Simulation summary

transition-state theory on PBE0-D3(BJ) run on gas-phase reaction Mo(OtBu)6 → Mo(OH)(OtBu)5 + Me2C=CH2 (remark: not checked against measurements) finished: log10 of the high-pressure rate constant in s⁻¹ (200 °C) = -7.5, log10 of the high-pressure rate constant in s⁻¹ (300 °C) = -3.9, log10 of the high-pressure rate constant in s⁻¹ (400 °C) = -1.3
optB88-vdW//rev-vdW-DF2 run on the reaction Ni(PF3)4(g) + SiHCl3(g) + H2(g) → NiSi(s) + 4 PF3(g) + 3 HCl(g) (remark: this method missed its lab check, putting depositions too far uphill) finished: electronic reaction energy = 3.36 eV, reaction free energy with each gas at 1 bar (200 °C) = 0.19 eV, reaction free energy with each gas at 1 bar (300 °C) = -0.41 eV, reaction free energy with each gas at 1 bar (400 °C) = -1.01 eV
r2SCAN+rVV10 run on amorphous Nb2O5, one Ne atom, at one cell's lowest site, centred 2.89 Å from the nearest atom of the undisturbed glass, closest contact Ne to O 2.91 Å, at rest (remark: a learned potential made the glass) finished: harmonic wavenumber of the guest with the glass held still (highest mode) = 90 cm-1, harmonic wavenumber of the guest with the glass held still (2nd highest mode) = 60 cm-1, harmonic wavenumber of the guest with the glass held still (3rd highest mode) = 30 cm-1
rev-vdW-DF2 run on tetragonal H2Zr (remark: not checked against measurements) finished: formation energy = -0.60 eV per atom [experiment: formation enthalpy -169 kJ/mol (single crystal, 298 K)]
transition-state theory on rev-vdW-DF2//r2SCAN+rVV10 run on a-Ta2O5 (4.7 OH/nm²), bis(ethylcyclopentadienyl)ruthenium adsorbed on a full inhibitor layer of butylphosphonic acid (bound by BuPO3H2 + OH* → PC4H10O3* + H2O; 4.7 per nm²), less one molecule per cell,, A = 1.27 nm² per cell (remark: not checked against measurements; one patch of a glass that a learned potential made; the reference layer relaxed to a lower form; the slab has a lower form; with estimated vibrations) finished: Arrhenius activation energy of molecular desorption (250 °C) = 0.57 eV, log10 of the rate constant of molecular desorption in s⁻¹ (150 °C) = 11.4, log10 of the rate constant of molecular desorption in s⁻¹ (250 °C) = 12.7
PBE0-D3(BJ) on r2SCAN+rVV10 geometries run on borophosphosilicate glass with three B and two P to 14 Si (modelled as Si28B6P4O75), reaction B-O + H2 → B-H + H-O of one molecule with one B-O bond, mean over 3 typical bonds (remark: the same calculation in r2SCAN+rVV10 missed its lab check on reaction energies; the glass is a bond-switching model; at some sites the attacked bond doesn't fully break) finished: reaction energy (from the free gas and the empty glass, negative if favourable) = 0.80 eV
DD-r2SCAN run on MgO, aluminum at the magnesium position complexed with the hydrogen interstitial, ground-state configuration in each charge state (remark: not checked against measurements) finished: relaxation volume (charge 0) = 6.5 Å³, slope of the formation energy with tensile biaxial strain in the (001) plane (charge 0, minimum over orientations) = -134 meV/%, slope of the formation energy with tensile biaxial strain in the (001) plane (charge 0, maximum over orientations) = -41 meV/%, slope of the formation energy with tensile strain under uniaxial stress along [110] (charge 0, minimum over orientations) = -80 meV/%, slope of the formation energy with tensile strain under uniaxial stress along [110] (charge 0, maximum over orientations) = -14 meV/%
RPBE at r2SCAN's lattice run on monoclinic O2Zr [P2_1/c], chlorine at the oxygen position complexed with magnesium at the zirconium position, charge state +3, 3-fold coordinated O site, C1 symmetry finished: mean distance from Cl to 2 O neighbours (for the defect's Cl) = 1.676 Å
ωB97M-V//r2SCAN+rVV10 run on H2 adsorption on NH2- and H-covered Si(100)-2×1, one NH2 and one H per dimer, all NH2 on the same side of the row, molecularly adsorbed at 0.85 per nm² (remark: not checked against measurements) finished: adsorption energy (negative if bound) = -0.07 eV
transition-state theory on optB88-vdW//r2SCAN+rVV10 run on bare W(110), Hf(NO3)4 adsorbed on a full inhibitor layer of (dimethylamino)trimethylsilane (bound by SiMe3(NMe2) → SiC5H14N* + ½ H2; 2.0 per nm²), 1.48 nm² cell, gas at 10 Pa (remark: not checked against measurements; the adsorbed precursor is ionized, so this holds only at about one per cell; with estimated vibrations) finished: log10 of the equilibrium fractional coverage by the intact molecule, ignoring reactions (250 °C) = -1.4
LDA run on 5-layer stack of MoS2 in AbA BcB CbC BaB AbA stacking, stacking written from the bottom layer up, anion sites capitalized (remark: not checked against measurements) finished: mean electrostatic potential at layer 2's atoms minus layer 1's (from the bottom) = -68.6 mV, mean electrostatic potential at layer 3's atoms minus layer 2's (from the bottom) = -1.9 mV, mean electrostatic potential at layer 4's atoms minus layer 3's (from the bottom) = -80.9 mV, mean electrostatic potential at layer 5's atoms minus layer 4's (from the bottom) = -15.4 mV
LAK on r2SCAN geometries run on amorphous phase of In-Ga-Zn-O with 1:3:2 cation stoichiometry, O atom (bonded to 2 Ga and 1 Zn; 2.74 Å from the defect) at an O vacancy (charge 0; the missing O was bonded to 3 In and 1 Ga; nearest metals Ga at 1.7 Å, In at 2.2 Å, In at 2.5 Å, In at 2.6 Å and Zn at 3.1 Å) (remark: such values missed their lab check; a learned potential made the glass) finished: quadrupole coupling C_Q of ¹⁷O = 3.72 MHz